DFT results

| Compound | Space group | System | Theory | Remark | Result |
|---|---|---|---|---|---|
| tetragonal Nb7Si | No. 139 | - | r²SCAN | - | density of states within about 0.2 eV of the Fermi level 1.062 states/eV per atom |
| YCo2As2 | I4/mmm | - | WC | - | density of states within about 0.2 eV of the Fermi level 0.465 states/eV per atom; spin polarisation near the Fermi level -7.91 %; largest spin moment on one atom 0.692 μB; magnetocrystalline anisotropy (positive for an easy axis) 0.079 meV/atom; magnetocrystalline anisotropy per volume (positive for an easy axis) 0.823 MJ/m³; orbital moment of the most magnetic element 0.049 μB |
| orthorhombic HfZr2N | No. 65 | - | HSE | - | density of states within about 0.2 eV of the Fermi level 0.366 states/eV per atom; mean Fermi velocity 5.494 10⁵ m/s |
| monoclinic ZrPd2NiSi4 | No. 6 | - | MS-B86bl | - | density of states within about 0.2 eV of the Fermi level 0.357 states/eV per atom |
| orthorhombic SrCaMg2Zn2Ge4 | No. 21 | - | r²SCAN | doubtful | density of states within about 0.2 eV of the Fermi level 0.251 states/eV per atom |
| tetragonal CaScSb2 | No. 139 | +3.6% biaxial (001) strain at constant perpendicular cell length | rMS-RPBEl | - | density of states within about 0.2 eV of the Fermi level 0.673 states/eV per atom |
| ZrTiPd2 | P4/mmm | - | GGA-PBEsol | - | density of states within about 0.2 eV of the Fermi level 0.938 states/eV per atom; mean Fermi velocity 3.710 10⁵ m/s |
| Ti3Pt | Pm-3m | - | WC | - | density of states within about 0.2 eV of the Fermi level 1.572 states/eV per atom; mean Fermi velocity 2.396 10⁵ m/s |
| cubic HfPdRuGa | No. 216 | lattice fixed to that of HfPdNiGa | SCAN | - | density of states within about 0.2 eV of the Fermi level 0.613 states/eV per atom; mean Fermi velocity 4.307 10⁵ m/s |
| tetragonal MgCd | No. 123 | - | r²SCAN | - | density of states within about 0.2 eV of the Fermi level 0.312 states/eV per atom; mean Fermi velocity 12.94 10⁵ m/s; shear modulus (Hill average) 11.22 GPa; Young's modulus (Hill average) 31.26 GPa; energy relative to the Pmma structure 14.25 meV/atom; Poisson's ratio (Hill average) 0.393 |
| GaB3N3P | Imm2 | - | rev-vdW-DF2 | doubtful | density of states within about 0.2 eV of the Fermi level 0.303 states/eV per atom |
| tetragonal TiMnPt2 | No. 123 | lattice fixed to that of ZrMnPt2 | MS2 | doubtful | density of states within about 0.2 eV of the Fermi level 0.678 states/eV per atom; mean Fermi velocity 3.088 10⁵ m/s; spin polarisation near the Fermi level -85.28 %; largest spin moment on one atom 3.448 μB |
| orthorhombic TaWIrRh5 | No. 38 | - | GGA-PBEsol | - | density of states within about 0.2 eV of the Fermi level 0.567 states/eV per atom; shear modulus (Hill average) 167.5 GPa; Young's modulus (Hill average) 427.4 GPa; Poisson's ratio (Hill average) 0.276; longitudinal speed of sound in a polycrystal 5.860 km/s; transverse speed of sound in a polycrystal 3.259 km/s |
| fcc Ir | Fm-3m | -3% biaxial strain in the (110) plane | DFT-LDA | - | density of states within about 0.2 eV of the Fermi level 0.833 states/eV per atom; mean Fermi velocity 8.415 10⁵ m/s; energy relative to the unstrained cell 72.48 meV/atom; mean in-plane stress, positive in tension -28.74 GPa |
| PtCuAl2 | Cmme | - | DFT-LDA | - | density of states within about 0.2 eV of the Fermi level 0.206 states/eV per atom |
| tetragonal Gd2AgZn | No. 123 | (001) plane strained biaxially by -2% | HSE | - | density of states within about 0.2 eV of the Fermi level 0.566 states/eV per atom; spin polarisation near the Fermi level 15.41 %; largest spin moment on one atom 7.350 μB; energy relative to the unstrained cell 5.592 meV/atom; mean in-plane stress, positive in tension -1.707 GPa |
| NbRu | Pm-3m | on the lattice of VRu | r2SCAN+SOC | - | density of states within about 0.2 eV of the Fermi level 1.113 states/eV per atom |
| tetragonal La2Pd2In | No. 127 | - | GGA-PBEsol | doubtful | density of states within about 0.2 eV of the Fermi level 0.574 states/eV per atom |
| orthorhombic CeAl | No. 63 | - | AM05 | - | density of states within about 0.2 eV of the Fermi level 2.253 states/eV per atom; mean Fermi velocity 1.836 10⁵ m/s |
| monoclinic Ag7Ni3 | No. 12 | - | r²SCAN | - | density of states within about 0.2 eV of the Fermi level 0.509 states/eV per atom; spin polarisation near the Fermi level -41.95 %; largest spin moment on one atom 0.672 μB |
| monoclinic gallium(III) antimonide (GaSb) | No. 10 | - | r²SCAN | - | density of states within about 0.2 eV of the Fermi level 0.436 states/eV per atom; mean Fermi velocity 10.64 10⁵ m/s |
| hexagonal Y3CoAl3Si2 | No. 189 | shear strain of +1.5% between the [0001] and [1-100] directions | DFT-LDA | - | density of states within about 0.2 eV of the Fermi level 0.288 states/eV per atom |
| tetragonal Sc5InTe4 | No. 87 | under 0.5 GPa pressure | BEEF-vdW | - | density of states within about 0.2 eV of the Fermi level 0.549 states/eV per atom |
| hexagonal InAl2C | No. 194 | under 6 GPa pressure | HSEsol | - | density of states within about 0.2 eV of the Fermi level 0.115 states/eV per atom |
| cubic NbCu2Al | No. 225 | - | r²SCAN | - | density of states within about 0.2 eV of the Fermi level 0.668 states/eV per atom; mean Fermi velocity 3.167 10⁵ m/s |
| hexagonal PdCo3 | No. 194 | 120-degree spin ordering | DFT-LDA | - | density of states within about 0.2 eV of the Fermi level 2.750 states/eV per atom; largest spin moment on one atom 1.006 μB; energy relative to the parallel start 336.1 meV per Co atom |
| tetragonal Y2CoPt | No. 123 | lattice fixed to that of Y2CoNi | LDA (VWN) | - | density of states within about 0.2 eV of the Fermi level 0.621 states/eV per atom; mean Fermi velocity 4.636 10⁵ m/s; spin polarisation near the Fermi level -11.07 %; largest spin moment on one atom 0.441 μB |
| rhombohedral Nb2PtAl3 | No. 166 | - | HSEsol+SOC | - | density of states within about 0.2 eV of the Fermi level 0.384 states/eV per atom |
| rhombohedral Mn3Sn2Se2 | No. 166 | - | SCAN | doubtful: it relaxed to a cell whose proportions differ from the given one's by over 8% | density of states within about 0.2 eV of the Fermi level 0.409 states/eV per atom; spin polarisation near the Fermi level -41.18 %; largest spin moment on one atom 3.621 μB |
| orthorhombic ScGaGe | No. 63 | - | WC | - | density of states within about 0.2 eV of the Fermi level 0.368 states/eV per atom |
| tetragonal MgIn2 | No. 139 | uniaxially strained by +4.5% along [110] | GGA-PBEsol | - | density of states within about 0.2 eV of the Fermi level 0.433 states/eV per atom; mean Fermi velocity 11.38 10⁵ m/s; uniaxial stress, positive in tension 0.828 GPa |
| cubic MnCo2In | No. 225 | - | GGA-PBEsol | - | density of states within about 0.2 eV of the Fermi level 0.823 states/eV per atom; mean Fermi velocity 1.981 10⁵ m/s; spin polarisation near the Fermi level 33.23 %; shear modulus (Hill average) 71.15 GPa; Young's modulus (Hill average) 188.8 GPa; elastic constant C11 229.0 GPa |